Calculated properties

the polar Pca2₁ phase of HfO₂ with 12.5 cat.% Sm and compensating vacancies on 3.12% of O sites (σ = 0, one Hf₂₈Sm₄O₆₂ SQS supercell, coherent polarization reversal with polar/spacer layer exchange) was studied in HSE06 on r2SCAN+rVV10 geometries (remark: 4f levels left out), where its theoretical band gap (at the transition state) equals 5.36 eV. One Kr atom in AlN in non-crystalline form (closest guest–host pair Kr···N at 2.60 Å, in one cell's bottleneck centred 0.85 Å from the nearest atom of the glass without the guest) was studied in r2SCAN+rVV10 (remark: a learned potential made the glass; bonds of the glass change; the gas only turns or shifts at the saddle; a lower path may be missing), where its length of the hop over the barrier equals 0.3 Å, its largest net move of an atom of the glass in the hop over the barrier equals 0.7 Å, its barrier of that single hop from its shallower side (at coarser settings) equals 0.02 eV and its barrier of that single hop from its deeper side (at coarser settings) equals 0.16 eV. an isolated pair of neutral H and Ir atoms (lowest electronic state found, relative to the separate atoms) was studied in scalar-relativistic CCSD(T) (remark: not checked against measurements), where its interaction energy (0.3 Å apart) equals 512.4 eV, its interaction energy (0.35 Å apart) equals 352.6 eV and its interaction energy (0.4 Å apart) equals 249.7 eV. EtOH adsorbed on bare anatase TiO2(101) (associative (non-dissociative) adsorption at 0.86 nm⁻²) was studied in rev-vdW-DF2//r2SCAN+rVV10, where its adsorption energy (negative if bound) equals -1.06 eV.